Computed values

compound  case  functional  remark  result
amorphous indium zinc oxide with an atomic In:Zn ratio of 2:1  O atom (bonded to 3 In and 1 Zn; 3.23 Å from the defect) at an O vacancy holding two H (charge +2; as one H on metal and a hydroxyl; the missing O was bonded to 4 In; nearest metals In at 2.1 Å, In at 2.3 Å, In at 2.3 Å, In at 2.7 Å and Zn at 3.7 Å)  LAK on r2SCAN geometries  such values missed their lab check; a learned potential made the glass  ¹⁷O C_Q 2.70 MHz
amorphous indium gallium zinc oxide with an atomic ratio of In:Ga:Zn = 2:3:1  O atom (bonded to 2 In and 1 Ga; 3.58 Å from the defect) at an O vacancy (charge +2; the missing O was bonded to 1 In and 2 Ga; nearest metals Ga at 2.3 Å, Ga at 2.4 Å, In at 2.6 Å, Zn at 2.8 Å and Ga at 3.1 Å)  DFT (r2SCAN)  such values missed their lab check; a learned potential made the glass; includes a lasting rearrangement of the glass  ¹⁷O C_Q 5.01 MHz; quadrupolar asymmetry parameter η$_{Q}$ 0.75